Calculated properties

Within r²SCAN, NaCl-type silver fluoride is found to have a formation energy of -1.14 eV/atom. As measured, it has a formation enthalpy of -204.6 kJ/mol (rock salt (B1), 298.15 K).

YTi<sub>3</sub>N<sub>5</sub> (space group No. 2) was studied in r²SCAN, where its volume equals 12.1 Å³/atom.